Calculated properties

formula  space group  case  functional  remark  result
HCOOH* → CHOH* + O* on Mo(110) precovered with 5.3 Br/nm²  -  1.12 nm² cell  optB88-vdW//rev-vdW-DF2  the same calculation in rev-vdW-DF2 missed its lab check on clean surfaces' barriers; the barrier may be too high, as the path starts above the reactants' lowest state; any barrier to entering the layer is left out  E$_{TS}$ relative to the gas-phase reactant -0.71 eV
the gas-phase reaction InCl2(Me-amd) → InCl2 + Me-amd  -  Me-amd: N,N'-dimethylacetamidinato  PBE0-D3(BJ)  -  shortest In–N bond distance to the departing ligand in the reactant 2.163 angstrom; longest In-N(leaving ligand) distance in the reactant geometry 2.167 angstrom; summed Wiberg-Mayer bond order to the departing ligand 0.99; total Bader charge of the departing ligand in the reactant complex -0.47 e; electronic dissociation energy with fragments kept at their geometries in the reactant 364 kJ mol⁻¹
the gas-phase reaction BCl2(NHEt) → BHCl2 + HN=CHMe  -  -  transition-state theory on PBE0-D3(BJ)  not checked against measurements  common logarithm of the unimolecular rate coefficient in the high-pressure limit (s⁻¹), 200 °C -13.4; common logarithm of the unimolecular rate coefficient in the high-pressure limit (s⁻¹), 300 °C -8.8; common logarithm of the unimolecular rate coefficient in the high-pressure limit (s⁻¹), 400 °C -5.5
gas-phase dissociative electron attachment e⁻ + c-C6H12 → C6H11⁻ (SMILES [CH]1CCCCC1) + H  -  parent molecule: cyclohexane  PBE0-D3(BJ)//ωB97X-D3(BJ)  not checked against measurements  0 K thermochemical threshold energy 4.15 eV
gas-phase reaction ReO3Cl → ReO3 + Cl  -  -  ωB97M(2)//PBE0-D3(BJ)  -  bond strength as the dissociation enthalpy at T = 298 K 409.0 kJ mol⁻¹
2H-molybdenum(IV) selenide  No. 194  boron replacing molybdenum (BMo)  DFT-HSE06  a lower state may be missing; not checked against measurements  highest thermodynamically stable charge state 0.00 e
non-crystalline In$_{2}$O$_{3}$  -  O atom (bonded to 3 In; 3.70 Å from the defect) at an O vacancy (charge 0; the missing O was bonded to 3 In; nearest metals In at 1.7 Å, In at 2.0 Å, In at 2.6 Å, In at 3.8 Å and In at 3.8 Å)  DFT-r2SCAN  not checked against measurements; a learned potential made the glass; it may ionize in a larger cell; with the core hole its sign may differ  initial-state contribution to the O 1s binding energy shift from the average over O atoms in the defect-free film -0.37 eV; ΔE$_{B}$(O 1s, initial state) with respect to the same site in the defect-free cell -0.09 eV
a free-standing (101) film of 5 cation layers cut from tetragonal (P42/nmc) ZrO2  -  indexed on a 3.6 × 3.6 × 5.2 Å cell, bare  one-shot HSE06 on r2SCAN+rVV10 orbitals and geometries  not checked against measurements  specific surface energy (mean of both faces) 1.16 J m-2; relative energy with the bulk monoclinic (P21/c) phase set to zero 425.8 meV per cation; relative energy of the parent bulk polymorph, referenced to bulk monoclinic P21/c 96.6 meV per cation
low-density non-crystalline InGaZnO$_{4}$ (mass density 5.53 g/cm³)  -  O atom (bonded to 1 In and 2 Ga; 3.27 Å from the defect) at interstitial H (charge -1; as a hydroxyl; nearest metals Ga at 2.4 Å, Zn at 2.5 Å, In at 3.1 Å, Ga at 3.4 Å and Zn at 3.6 Å)  HSE06 on r2SCAN geometries  such values missed their lab check; a learned potential made the glass; metals trap two of the electrons, and in HSE06 such forms are almost never as stable as charge +1; includes a lasting rearrangement of the glass  ¹⁷O quadrupolar coupling constant C_Q 5.68 MHz
pair of neutral Co and As atoms in vacuum  -  lowest electronic state found, relative to the separate atoms  scalar-relativistic ωB97M-V  not checked against measurements  potential energy of interaction with the atoms 0.25 Å apart 9243.5 eV; potential energy of interaction with the atoms 0.3 Å apart 6046.2 eV; potential energy of interaction with the atoms 0.35 Å apart 4101.4 eV; potential energy of interaction with the atoms 0.4 Å apart 2766.0 eV; potential energy of interaction with the atoms 0.45 Å apart 1927.9 eV; potential energy of interaction with the atoms 0.5 Å apart 1390.8 eV
In$_{4}$AsP$_{3}$  No. 215  titanium interstitial (Ti$_\text{i}$), an ordered alloy, in the growth that favours it most, with chemical potentials relative to the elements of -1.98 eV for Ti  r2SCAN+rVV10 with HSE06 band edges  a lower state may be missing; an unsure finite-size correction; not checked against measurements  formation energy in the +4 charge state with the Fermi level at the valence band maximum 0.92 eV
zincite (zinc monoxide)  -  bismuth replacing zinc (BiZn), charge +3, atom: Zn with 3 O at 1.90 to 1.91 Å, 5.3 Å from the defect  HSE06 ΔSCF on r2SCAN geometries  such values missed their lab check, which had only other elements  Zn 2p binding energy shift with respect to the pristine bulk 1.74 eV
HfO$_{2}$($\bar{1}$11) (monoclinic, hydroxylated, terminal OH 2.3/nm², bridging OH 2.3/nm²)  -  reaction Hf(NMe2)4 → Hf(NMe2)3* + NMe2* (with further changes of bonds; Hf(NMe2)4 = tetrakis(dimethylamido)hafnium), 1.31 nm² cell  r2SCAN+rVV10  this method missed its lab check on barriers  barrier height measured from the adsorbed state 0.84 eV; E$_{TS}$ − E(separated reactants) -2.28 eV
[Bi(H$_{2}$O)$_{8}$]^3+ + C$_{6}$H$_{4}$O$_{2}$^2- = [Bi(C$_{6}$H$_{4}$O$_{2}$)(H$_{2}$O)$_{3}$]^+ + 5 H$_{2}$O (aqueous)  -  ligand, in any protonation state: catecholate  ωB97M-V/C-PCM//B3LYP-D4 with no outer waters  the same calculation in ωB97M-V/SMD missed its lab check  log10 of the complex formation constant at 25 °C 56.4
vapor-phase ligand metathesis of TaF$_{5}$ with SiH$_{2}$Cl$_{2}$ giving TaClF$_{4}$ and SiH$_{2}$ClF  -  -  PW6B95-D3(BJ)//ωB97X-D3(BJ)  not checked against measurements  ΔH‡(298 K) relative to separated reactants on the singlet surface 28.3 kJ mol⁻¹
Al$_{0.67}$Sc$_{0.33}$N in the zinc blende structure with calcium occupying 6.25% of the cation sites and compensating vacancies at 2.08% of the nitrogen sites  -  stress-free, one quasi-random Al29Sc16Ca3N47 cell  DFT-r2SCAN  not checked against measurements  unit-cell dimension a 4.595 angstrom
gaseous Ru(C6H6)  -  name: (benzene)ruthenium  ωB97M-V//ωB97X-D3(BJ)  -  energy change of the cation on relaxation from the neutral geometry -0.12 eV; energy change of the anion on relaxation from the neutral geometry 0.00 eV
bare Ru(0001)  -  reaction [C2H5O]* + Ru(EtCp)2 → EtCp* + [C2H5O]Ru(EtCp) (Ru(EtCp)2 = bis(ethylcyclopentadienyl)ruthenium) at a full inhibitor layer of ethanol (bound by EtOH → C2H5O* + ½ H2; 5.7 per nm²), less one molecule per cell,, 1.57 nm² cell, gas at 10 Pa  transition-state theory on r2SCAN+rVV10  not checked against measurements; from a constrained structure, not a true saddle; with estimated vibrations  log10 of the first-order pre-exponential factor for reaction of the adsorbed species in s⁻¹ at 250 °C 12.8; log10 of the first-order rate constant for reaction of the adsorbed species, in s⁻¹, at 250 °C -13.1
an O vacancy with 2 N in place of 2 O beside it near the interface of amorphous SiO2 on amorphous InGaZnO4 (model 2)  -  0.5 Å into the amorphous InGaZnO4 from interface 1  TASK  one site in one model; a metastable level in HSE06; the glass itself may hold the carrier; the same calculation in HSE06 missed its lab check  thermodynamic transition level ε(+3/+2) relative to the valence band maximum of amorphous InGaZnO$_{4}$ 0.22 eV
gaseous Mo(PhEt)(CO)3⁻  -  doublet, anion of: tricarbonyl(ethylbenzene)molybdenum  ωB97X-D3(BJ)  -  shortest centre–ligand Mo–C bond distance 1.938 angstrom; longest center-to-ligand Mo–C distance 2.728 angstrom; minimum C-Mo-C angle 85 degrees; θ$_{max}$(C–Mo–C) 90 degrees; smallest C-Mo-PhEt angle 120 degrees; largest C-Mo-PhEt angle 130 degrees
one Ru atom on free-standing pristine monolayer GaSe  -  -  r2SCAN+rVV10  this method missed its lab check  binding strength at the deepest site, measured from the isolated atom (positive if bound) 5.05 eV; relative energy of the permeation transition state (reference: isolated atom) -1.30 eV; most favorable site energy measured from bulk ruthenium 1.63 eV; transition-state energy for passing through the sheet, relative to bulk Ru 5.38 eV
2H-aluminium nitride  -  boron replacing aluminum next to a hydrogen interstitial (B$_\text{Al}$–H$_\text{i}$), charge +1, Cs symmetry, local vibrational mode: the 2nd highest of 3  PBEsol at r2SCAN's lattice  -  harmonic vibrational frequency 982 cm-1
gas-phase insertion reaction of SiH$_{2}$ with MoOCl$_{4}$ giving MoO(SiH$_{2}$Cl)Cl$_{3}$  -  -  r2SCAN-D4//ωB97X-D3(BJ)  the same calculation in ωB97M-V missed its lab check on transition metals' reaction enthalpies; a species has a lower, rearranged form  ΔH of reaction at 298 K -287.4 kJ mol⁻¹
PhSH adsorbed on bare Cu(111)  -  coverage 1.14 per nm², intact  r2SCAN+rVV10  this method missed its lab check  adsorption energy, negative when adsorption is favourable -1.17 eV
the reaction TaF* → Ta* + F* on Al-terminated Al3Ta(110)  -  -  optB88-vdW//rev-vdW-DF2  the same calculation in rev-vdW-DF2 missed its lab check  forward activation barrier from the adsorbed reactant 0.90 eV
bare Si(100), with buckled dimers (p(2×2))  -  C atom (in C2H6N; bonded to 3 H and N; 2.1 Å above the adsorbate-free surface's top heavy atom) of reacted Sn(NMe2)4 (split into C6H18N3Sn (on Si) and C2H6N (on Si)), coverage 0.85 per nm²  r2SCAN ΔSCF on r2SCAN+rVV10 geometries  its lab check passed, but had no case like this; other products may be lower  C 1s XPS peak position on a binding-energy scale zeroed at the adsorbate-free surface's vacuum level and calibrated with one measured line 291.02 eV
gaseous BeBr2  -  name: beryllium dibromide  ωB97M-V without VV10//ωB97X-D3(BJ)  -  permanent dipole moment 0.00 D
gas-phase dissociative ionization e⁻ + Zr(OEt)4 → Zr(OEt)3⁺ + OEt + 2 e⁻  -  -  r2SCAN-D4//ωB97X-D3(BJ)  not checked against measurements; a structure keeps a stray imaginary mode  0 K thermochemical threshold energy 10.30 eV
dissociation of adsorbed CH$_{3}$CH$_{2}$CH$_{3}$ into adsorbed CH$_{3}$CH$_{2}$CH$_{2}$ and H on Ir(111)  -  -  optB88-vdW//rev-vdW-DF2  the same calculation in rev-vdW-DF2 missed its lab check  forward activation barrier from the adsorbed reactant 0.70 eV; E$_{TS}$ relative to the gas-phase reactant 0.21 eV
one Ru atom on free-standing monolayer 1H-MoSe2 with one Mo vacancy  -  where it lands  r2SCAN+rVV10  this method missed its lab check  perpendicular distance from the mid-plane of the sheet 0.00 angstrom
gas-phase dissociative ionization e⁻ + Ni(EtCp)(OH) → Ni(OH)⁺ + EtCp + 2 e⁻  -  -  PBE0-D3(BJ)//ωB97X-D3(BJ)  not checked against measurements  0 K thermochemical threshold energy 11.74 eV
an N vacancy near the interface of SiO2 on Si3N4  -  3.1 Å into the amorphous Si3N4 from interface 1, at a site bonded to 3 Si  DFT-r2SCAN  one site in one model; a metastable level in HSE06; the glass itself may hold the carrier; a nearby site is lower; a lower state of another sort isn't counted; the same calculation in HSE06 missed its lab check  thermodynamic transition level ε(-1/-2) relative to the valence band maximum of amorphous Si$_{3}$N$_{4}$ 3.34 eV